compound, system, theory, remark, result
uncoated GaN(10-10) substrate, "ordered monolayer of the carboxylic acid C3H6O2 (R-COOH → RCOO* + H*, R = ethyl, H* on a surface anion), areal density 4.06 nm⁻², 2-molecule supercell", optB88-vdW on rev-vdW-DF2 geometries, this kind of calculation missed its lab check; such changes were mostly too negative, "work function shift ΔΦ on coating (vacuum-level step, excluding band bending) -0.93 eV"
bare Ir(111), "Cl atom (bonded to W; Cl-W 2.35 Å) of intact adsorbed WCl6, coverage 0.98 per nm²", r²SCAN on r²SCAN+rVV10 geometries, "at best metastable, as a reacted form is lower", Q_Bader of Cl (ground state) -0.49 e
gaseous Mg(EtCp)F, name: (ethylcyclopentadienyl)fluoromagnesium, binary-encounter-Bethe (BEB) theory on Hartree-Fock orbitals with an ωB97M-V threshold, not checked against measurements, total EI cross section (10 eV) 0.393 Å²; total EI cross section (12 eV) 1.15 Å²; total EI cross section (15 eV) 2.40 Å²; total EI cross section (20 eV) 6.06 Å²; total EI cross section (30 eV) 11.8 Å²; total EI cross section (50 eV) 16.9 Å²
reaction AlH3(N(CH3)3)* → AlH2(N(CH3)3)* + H* on Al-terminated γ-TiAl(110) precovered with 8.8 Cl per nm², 1.37 nm² of surface per periodic cell, optB88-vdW//rev-vdW-DF2, "the same calculation in rev-vdW-DF2 missed its lab check on clean surfaces' barriers; the layer has a lower arrangement that the search missed; the surface itself rearranges; counts from the reactant's rearranged layer; the search may have missed a lower arrangement of the layer; may include a further rebuilding of the surface; the layer is metastable; no saddle, as the path falls straight to the products", "barrier along the proposed path, relative to the gas-phase reactant -1.70 eV"
hydroxylated α-Al2O3(0001) surface bearing 15.3 bridging OH per nm², "reaction O-H* + (O)2GaMe* → (O)3Ga* + CH4 (later ligand exchange; following O-H* + GaMe3 → O-GaMe2* + CH4 and then O-H* + O-GaMe2* → (O)2GaMe* + CH4; the grafted Ga is bonded to two O and one OH of the surface), calculated in a cell of 1.37 square nanometers", RPBE//r²SCAN+rVV10, r2SCAN+rVV10 missed its lab check on barriers, activation energy Ea 1.69 eV; reverse activation energy relative to the adsorbed products 1.38 eV
"aqueous conversion of [Sc(NH2O)(H2O)5]²⁺ (distorted pentagonal bipyramidal, singlet, ligand bound by 1 O on N and 1 amine N) to [Sc(NH2O)(H2O)6]²⁺ (dodecahedral, singlet, ligand bound by 1 O on N and 1 amine N)", "balanced by liquid water; ligand, in any protonation state: hydroxylamine", LC-ωPBE-D3(BJ)/SMD//B3LYP-D4 with no outer waters, not checked against measurements, standard ΔG at 25 °C 18.1 kJ mol⁻¹
Ni/Fe(100) (single adatom), -, r²SCAN+rVV10, this method missed its lab check on metal adatoms, "adatom adsorption energy, E_ads = E(slab+atom) − E(slab) − E(atom) -4.436 eV"
amorphous phase of In-Ga-Zn-O with 2:3:1 cation stoichiometry, "In atom (with a share of the trapped electrons; neighbours O at 2.10, 2.10 and 2.10 Å; nearest metal In at 2.83 Å; 2.84 Å from the defect) at interstitial H (charge -1; as a hydroxyl; nearest metals In at 2.6 Å, Ga at 2.6 Å, In at 2.7 Å, Ga at 2.8 Å and In at 2.8 Å)", DFT-r2SCAN, "a learned potential made the glass; metals trap two of the electrons, and in HSE06 such forms are almost never as stable as charge +1; includes a lasting rearrangement of the glass", defect-induced increase in the s-electron population of the atom's sphere 0.11
Al(CH3)2 adsorbed on Al/Ni-terminated NiAl(110) precovered with 3.2 PF3 per nm², 0.94 nm² cell, rev-vdW-DF2, this method missed its lab check on clean surfaces, formation energy E_f with respect to solid aluminum and gaseous CH4 and H2 0.38 eV; coverage-induced change in adsorption energy from the clean surface (positive if weaker) 0.17 eV
Mn at the grain boundary of a Σ7 (321)[-111] symmetric tilt bicrystal of bcc Mo, solute coverage of 1.08 nm⁻², RPBE, the same calculation in r2SCAN missed its lab check, solute segregation energy from its most stable site in bulk Mo to the most favourable segregation site (negative for exothermic segregation) -0.63 eV
S at the Mo(110)/TaN(0001) coincidence interface with N-terminated WC-type TaN, "most stable interstitial site, one solute atom per 1.05 nm², matched at 15:14 surface cells, rotated by 0.4°, TaN strained by 1.4% and -0.7%", DFT-r2SCAN, "not checked against measurements; an idealized interface, with no sites tried inside the TaN", E_seg relative to a substitutional site in bulk Mo (negative if bound) -0.72 eV
α-quartz SiO2(0001) surface with a geminal silanol density of 9.7 nm⁻², "ordered monolayer of the aminosilane C10H12F5NSi (O-H* + R-SiMe2(NMe2) → O-SiMe2R* + HNMe2, R = pentafluorophenyl), areal density 1.95 nm⁻², 2-molecule supercell", r²SCAN+rVV10 on rev-vdW-DF2 geometries, this kind of calculation missed its lab check; such changes were mostly too negative, "work function shift ΔΦ on coating (vacuum-level step, excluding band bending) -0.17 eV"